Computed values

formula, symmetry, case, theory, remark, result
YScB4, "Pmmm, no. 47", -, LDA, -, DOS within ~0.4 eV of EF 0.328 states/eV per atom
AlRu, -, "(110) thin film, approximately 8 Å thick, with Zr on the outermost Al sites", PBE, -, DOS within ~0.2 eV of EF 0.731 states/eV per atom
RbNiCl3, P63/mmc, "neutral Ni vacancy, 30-atom cell, from the pure elements", MACE-MPA-0+D3(BJ) (machine-learned potential), -, ΔEf 1.41 eV
SrZnPF, -, "(100) thin film, approximately 8 Å thick, with Ni on the outermost Zn sites", optB88-vdW, -, DOS within ~0.2 eV of EF 0.301 states/eV per atom
SrLa2P2Cl2, "Cc, no. 9", "neutral interstitial phosphorus (P_i), 28-atom host supercell", PBEsol, -, max. displacement of host atoms 0.423 Å
ordered Mg0.5Zn0.5Se, "P63mc, no. 186", "(10-10) surface, 10.8 Å thin film", LDA, -, ionisation energy 6.00 eV
ScZnInO4, "R3m, no. 160", -, PBEsol, -, enthalpy of formation -2.25 eV/atom
PtNiGeSi, "Pmn21, no. 31", -, MACE-MPA-0 (machine-learned potential), -, enthalpy of formation -0.48 eV/atom
Li2Si, R-3m, "(11-20) surface, 4.3 Å film", LDA, -, DOS within ~0.2 eV of EF 0.278 states/eV per atom
CaHgOS, "P63mc, no. 186", "substitutional fluorine on the oxygen site (FO), doped with 25% fluorine, biaxially strained by +1.6% in the ordered crystal's own (0001) plane", LDA, doubtful, M_tot per cell 0.176 μ_B; max. atomic spin moment ms 0.040 μ_B
BiSbTe3, "C2/m, no. 12", "nanosheet, number of layers: 1", PBEsol+D3, -, hole conductivity effective mass (directional harmonic mean) 0.688 mₑ
ordered Mg0.75Zn0.25S, "P-6m2, no. 187", "(11-20) surface, 10.6 Å thin film", PBE+D3(BJ), -, conduction band minimum below the vacuum level 3.56 eV
ordered CdHf0.5Ti0.5O3, "R3, no. 146", -, vdW-DF2, -, hole conductivity effective mass (directional harmonic mean) 1.938 mₑ
MgCdZn2O4, Cm, "Fe substituting for Zn (site 2 of 2), 1 in 8", PBEsol, "doubtful: the moment doesn't fit the electron count, so bands are partly filled on this k-mesh", computed width of the largest electronic gap close to EF 0.550 eV; computed E_LUMO − E_HOMO 0.000 eV
YScAl2N4, Cmmm, -, MACE-MPA-0 (machine-learned potential), -, volume per atom 11.2 Å3/atom
ordered Ta0.5Nb0.5As0.5P0.5, "Imm2, no. 44", -, RPBE, -, DOS within ~0.2 eV of EF 0.170 states/eV per atom